First-principles data

* hexagonal RbZnP (space group No. 194): PET-OMat-S+D3(BJ) (machine-learned potential) V/N 25.8 Å^3/atom
* hexagonal TiAg5 (space group No. 189): DFT (PBEsol) ρλ figure of merit for basal-plane transport 10.93 10⁻¹⁶ Ω m², product of resistivity and electron mean free path along the c direction 11.38 10⁻¹⁶ Ω m², VRH Poisson's ratio 0.345, isotropic aggregate VP 4.330 km s⁻¹, polycrystalline shear wave velocity 2.108 km s⁻¹, elastic-constant Debye temperature TD 277.1 K